When a Co dopant on an Ir site in Hf2MnIr (#123) (1 out of 8) is calculated with r2SCAN meta-GGA, the DOS within ~0.4 eV of EF is 0.387 states/eV per atom, the near-EF spin polarization is 11.48 %, the total spin magnetic moment of the cell is 1.018 Bohr magnetons and the largest single-site spin moment (m_max) is 1.511 Bohr magnetons.